DFT results

Boltzmann equation in the hybrid HSE06 predicts that Li$_2$AgTaTe$_4$ (space group P-42m, tetragonal) (temperature: 300) has a HSE06-BTE ⟨κ$_l$⟩ at 300 K of 1.73 W m⁻¹ K⁻¹, a lattice thermal conductivity along the least conductive direction at 300 K (BTE, HSE06) of 1.25 W m⁻¹ K⁻¹, a max/min LTC anisotropy at 300 K (DFT-HSE06 + BTE) of 2.14, a mean relative phonon linewidth at 300 K (HSE06) of 3.4 % and a relative weight of the Wigner coherence term in κ$_{lat}$ at 300 K (BTE with the HSE06 hybrid functional) of 2.53 %. Boltzmann equation in the hybrid HSE06 predicts that vaterite-type lutetium borate (space group C2/c, monoclinic) (temperature: 300) has a HSE06-BTE ⟨κ$_l$⟩ at 300 K of 4.35 W m⁻¹ K⁻¹, a lattice thermal conductivity along the least conductive direction at 300 K (BTE, HSE06) of 3.74 W m⁻¹ K⁻¹, a max/min LTC anisotropy at 300 K (DFT-HSE06 + BTE) of 1.42, a HSE06-BTE average phonon linewidth normalized by frequency at 300 K of 2.61 % and a relative weight of the Wigner coherence term in κ$_{lat}$ at 300 K (BTE with the HSE06 hybrid functional) of 10.57 %.